Calculated properties

When TiSnPtSe6 in R3 is calculated with MACE-MPA-0 (machine-learned potential) (remark: doubtful: it includes the strain energy of another functional's geometry), the enthalpy of formation is -0.54 eV atom⁻¹.

When rhombohedral Nb₂Fe₃Mo in R3̄m, no. 166 is calculated with OFR2 (remark: doubtful: it includes the strain energy of another functional's geometry), the enthalpy of formation is -0.01 eV atom⁻¹.